Computed values

When Mg2CdZnSe4 (space group Amm2) is calculated with DFT (PBEsol), the enthalpy of formation is -0.90 eV per atom.

We ran DFT (PBEsol) on Mg2AlTaO6 (space group Fm-3m) and found that its cell volume per atom is 10.8 Å³/atom.

We ran DFT (PBEsol) on InGa4N3As2 (space group R3m) and found that its D(E) averaged from about 0.2 eV below to about 0.2 eV above E_F is 0.123 states/eV per atom.

We ran r2SCAN meta-GGA on Au4Sn2Se3STe2 (space group P1) (on the lattice of Ag4Sn2Se3STe2) and found that its calculated E_g is 0.96 eV.